DFT results

According to GGA-PBE, BaCo3Tl2Pb4 (Cmcm, No. 63) has a net spin moment of 0.11 μ_B/atom.

According to r²SCAN, Ba3PdMnO6 (R-3c, No. 167) has a net spin moment of 0.46 μ_B/atom.